## Sr2LaIrO6 [R-3]
r²SCAN results
density of states at the Fermi level: 0.17 per eV per atom

## Pd4Cu3Sb2 (palladium copper antimonide) [C2/m]
r²SCAN results
density of states at the Fermi level: 0.39 per eV per atom

## MgCoAl4 intermetallic [Pmma]
r²SCAN results
density of states at the Fermi level: 0.24 per eV per atom

## MoRh2Cu intermetallic [Pmmn]
r²SCAN results
density of states at the Fermi level: 0.46 per eV per atom

## Y6Ge2PS3 [C2/m]
r²SCAN results
density of states at the Fermi level: 0.18 per eV per atom

## Y2CuIn3 intermetallic [Cm]
r²SCAN results
density of states at the Fermi level: 0.48 per eV per atom

## La3Ga2Ge4 (lanthanum gallium germanide) [C2/m]
r²SCAN results
density of states at the Fermi level: 0.38 per eV per atom

## Mo2Fe3Si (molybdenum iron silicide) [P6_3/mmc]
r²SCAN results
density of states at the Fermi level: 0.50 per eV per atom